First-principles data

Compound; Space group; System; Theory; Remark; Total magnetic moment per atom [μ_B/atom]
TiMnCrO6; P312, trigonal; -; HSE06 hybrid DFT; not the ground state; 0.56
NiNbGe2; P4/nmm, tetragonal; -; HSE06 hybrid DFT; -; 0.18
neptunium dodecaboride; Fm-3m, cubic; -; PBEsol+SOC; doubtful; 0.00
TiCo3(0001) slab; P63/mmc, hexagonal; 10.3 Å film; r2SCAN meta-GGA; doubtful; 0.73
Mn3Pt(311) slab; Pm-3m, cubic; 5.4 Å film; HSE06 hybrid DFT; doubtful: the result may owe much to the strain of another method's geometry; 3.23
TbH2O2Cl(010) slab; P21/m, monoclinic; 3.6 Å film; HSE06 hybrid DFT; not the ground state; 1.00
alpha-manganous sulfide; -; -; HSE06 hybrid DFT; -; 2.50
Co4Pt6Ni2CuAu3; P1, triclinic; -; HSE06 hybrid DFT; -; 0.71
Ti4RhCo(101) slab; P4/mmm, tetragonal; 11.4 Å film; r2SCAN+rVV10; -; 0.15
InCrO3; R-3; -; DFT (PBEsol); -; 0.60
Mg2Sc2Co(110) slab; I4/mmm, tetragonal; 8.8 Å film; DFT-LDA; -; 0.00
Ir2CoZn; P4mm; -; DFT-LDA; -; 0.16